First-principles data

At the r2SCAN + SOC level, Co4NiIn5 (P4/mmm) shows an orbital moment of Ni for a-axis magnetisation of 0.008 μ_B and an orbital moment μL of Ni for spins parallel to the c axis of -0.001 μ_B.